According to LDA, ⅔ CN + ⅓ Br on the Si face of 3C-SiC(111) at −3% strain (remark: counted from the hydrogen-terminated face) has an additional surface stress of -4.62 N/m.
At the a learned potential, on a structure that the potential relaxed and DFT didn't level, Ti6VS8 in Pmma shows a MLIP-relaxed volume (no DFT relaxation) of 15.54 A^3/atom, a formation energy from a machine-learning potential on its own relaxed structure without DFT relaxation of -1.505 eV/atom and a machine-learned force field energy above the hull of competing phases (MLFF-optimised geometry, not optimised by DFT) of 34 meV/atom.
According to learned potential, on a structure that it relaxed and DFT didn't, the (001) facet of WMoC2 in Imm2 has a N adsorption energy from a machine-learned potential (structure relaxed with the same potential) of -1.29 eV.
At the r2SCAN+rVV10 level, the (211) surface of Ni2B in I4/mcm (no spin) shows a surface formation energy of 2.77 J/m2.
According to r2SCAN+rVV10, ScPdAs in P4/nmm has an E_f of -1.18 eV/atom.
According to PBEsol, Ge: germanium with 2 C and 1 N added, and 4 Ge removed, in charge state −1, structure 7f9fb6 has an energy change from the start of -0.27 eV.
According to r2SCAN ΔSCF with a full core hole, the NC–Si–Si–F dimer under +1.5% strain has a 2p core-level shift (CLS) of the right-hand silicon atom of 0.94 eV.
According to DFT (PBEsol), LaCuC in P42/mmc (compare: mixture) has a V_0 (PBEsol) of 17.49 A^3/atom and a PBEsol formation enthalpy ΔH_f at 0 K of -0.034 eV/atom.
According to r2SCAN meta-GGA, Na3YH2O2 in R-3m has a mean atomic volume of 13.8 A^3/atom.
According to r2SCAN+rVV10, the (331) facet of Zr2RePd in Fm-3m has a work function φ of 3.91 eV.
According to r2SCAN meta-GGA, Ta4N5 in I4/m has a volumetric mass density of 13.12 g/cc, a decomposition energy (negative if stable) of 52 meV/atom, a cohesive energy per atom of 7.47 eV/atom and a D(E_F) of 0.16 per eV per atom.
At the HSE06 hybrid DFT level, cubic cesium lead trifluoride in Pm-3m shows a calculated VBM–CBM gap of 3.81 eV.
According to r2SCAN meta-GGA, the (0001) facet of Tl2Si4O9 in P-3 has an ionization potential (IP) of 5.40 eV.
At the r2SCAN+D4 level, Zn2P2S6 (zinc hexathiohypodiphosphate) in C2/m shows an E_f of -0.53 eV/atom.
At the r2SCAN+rVV10 level, KLaCdTe3 in R3m shows a volumetric mass density of 5.00 g/cc, a decomposition energy (negative if stable) of 33 meV/atom and a cohesive energy per atom of 3.63 eV/atom.
At the r2SCAN+rVV10 level, RhTeCl in Pmmn shows a volumetric mass density of 6.33 g/cc, a decomposition energy (negative if stable) of 56 meV/atom, a cohesive energy per atom of 3.86 eV/atom and a D(E_F) of 0.20 per eV per atom.